{"formula": "Ge(100)-(2×1), with one H on each dimer atom", "case": "Sn atom (in C6H18N3Sn; bonded to 3 N, and to Ge of the surface) of the adsorbed product of the step Ge-H* + Sn(NMe2)4 → Ge-Sn(NMe2)3* + HNMe2, coverage 0.78 per nm²", "xc": "PBEsol ΔSCF on r²SCAN+rVV10 geometries", "remark": "not checked against measurements; the product may have lower forms", "core-level Sn 3d5/2 binding-energy shift relative to Sn bonded to 4 N in gaseous Sn(NMe2)4 [eV]": -1.36}
{"formula": "hydroxylated rutile SnO2(110), with 4.7 terminal OH and 4.7 bridging OH per nm²", "case": "surface Sn atom (bonded to 5 O, and to N of the adsorbate; 1.9 Å below the adsorbate-free surface's top heavy atom) beside the adsorbed product of the step OH* + N2H4 → NHNH2* + H2O, coverage 0.78 per nm²", "xc": "HSE06 ΔSCF on r²SCAN+rVV10 geometries", "remark": "its lab check passed, but had no case like this; the product may have lower forms", "ΔBE(Sn 3d5/2) vs. the substrate peak [eV]": -0.07}